Computed values

WC run on monoclinic Cd3Hg4STe6 (space group Cm), Li incorporated on the Hg sublattice (Li_Hg) (site 4 of 4), 12.5% Li finished: calculated gap between filled and empty levels = 0.000 eV
HSE06 run on rhombohedral LaAuS2 (space group R-3m), Pt incorporated on the Au sublattice (Pt_Au), 1 in 7 finished: calculated gap between filled and empty levels = 1.551 eV, net spin moment of the cell = 1 μB, largest spin moment on one atom = 0.567 μB